Formula  Symmetry  System  Method  Remark  Result
m-ZrO2  -  La_Zr center, charge 0, spin 1/2, about C1 symmetry, nucleus: Zr with 7 O at 2.03 to 2.33 Å, 3.93 Å from the atom with the most spin  PBEsol on HSE06 geometries  a lower, rearranged state exists  ⁹¹Zr quadrupole coupling constant C_Q 22.5 MHz; Voronoi atomic spin population ρ 0.006 electrons
ordered Hf0.5Zr0.5O2  Pc, No. 7  N_i center, polar orthorhombic phase, Hf and Zr in alternate (001) planes, charge 0, spin 1/2, about C1 symmetry, nucleus: Zr with 7 O at 2.03 to 2.27 Å, 4.58 Å from the atom with the most spin  hybrid DFT (HSE06)  -  ⁹¹Zr quadrupole coupling constant C_Q 16.2 MHz; asymmetry of the EFG tensor 0.35; Voronoi atomic spin population ρ 0.003 electrons; integrated s spin density inside the atomic PAW sphere 0.001 electrons; N_d↑ − N_d↓ in the atom's PAW sphere 0.002 electrons